monoclinic Fe2Pd3Ni3 [Pm, No. 6] / PET-OMat-S (machine-learned potential) / Voigt–Reuss–Hill shear modulus 55.20 GPa / aggregate Young's modulus Y (VRH) 149.1 GPa / Poisson's ratio (Hill) 0.351 / longitudinal acoustic velocity (polycrystalline average) 4.951 km s⁻¹ / aggregate shear-wave velocity V_S 2.374 km s⁻¹ / Debye temperature derived from elastic moduli 339.2 K
RbAlBiH [R3m] / hybrid DFT (HSE06) / ΔE_f -0.32 eV atom⁻¹
cubic FeCo3N [Pm-3m, No. 221], uniaxially strained by +2.4% along [110] / DFT (PBEsol) / elastic strain energy 4.878 meV atom⁻¹ / tension-positive uniaxial stress 6.378 GPa
trigonal ordered SnS1.5Te0.5 [P3m1, No. 156], uniaxially strained by +3% along [1-100] / rev-vdW-DF2 / average lateral strain -1.061 %
La3CuO6 [P2/m] / DFT (r2SCAN) / a 3.977 Å / b 5.607 Å / c 6.847 Å / D_calc 6.449 g/cc / mean nearest-neighbour distance 2.103 Å / conventional-cell β 103.7 degrees
tetragonal Pb2ZrO2Se2 [I4/mmm, No. 139] / DFT (r2SCAN) / CBM effective mass 0.30 m0
trigonal ordered In0.875Ga0.125Te0.375Se0.625 [P3m1, No. 156], (0001) in-plane biaxial strain of +3% / rev-vdW-DF2 / elastic strain energy 10.80 meV atom⁻¹ / average in-plane normal stress (+ tensile, − compressive) 1.757 GPa
monoclinic ordered ZnSe0.25Te0.5S0.25 [Cm, No. 8] / DSH / calculated minimum direct energy gap 2.128 eV
orthorhombic Ti2VSn [Cmcm, No. 63] / DFT (PBEsol) / calculated VBM–CBM gap 0.00 eV
trigonal InBN2 [P3m1, No. 156] / DFT (PBEsol) / CBM effective mass 0.17 m0
Ni7PtSn8 [P-3m1] / hybrid DFT (HSE06) / bulk elastic modulus 128 GPa
monoclinic NaSnF2Cl [P2_1/m, No. 11] / hybrid DFT (HSE06) (remark: doubtful) / CBM effective mass 0.73 m0
trigonal Ta3CoNi2Si3 [P3m1, No. 156] / MACE-MPA-0 (machine-learned potential) / bulk elastic modulus 193 GPa
cubic Ti6CoPd [Pm-3, No. 200] / DFT (LDA) / V/N 14.5 Å^3/atom
tetragonal Ba2SrHf3O9 [P4/mmm, No. 123] / hybrid DFT (HSE06) / calculated minimum direct energy gap 5.472 eV
Y5N [R-3m], -2.25% uniaxial strain along [1-100] / r2SCAN+SOC / DOS within ~0.2 eV of E_F 0.998 states/eV per atom